Computed values

Crystal	Functional	Result
pseudomorphic Pt/Fe(100)	r2SCAN+rVV10	misfit strain εm of the film, referenced to its own fcc (100) (tensile positive) 2.8 %
pseudomorphic Zr/Mg(0001)	r2SCAN+rVV10	ε∥ vs. own hcp (0001) (+ tensile, − compressive) -1.8 %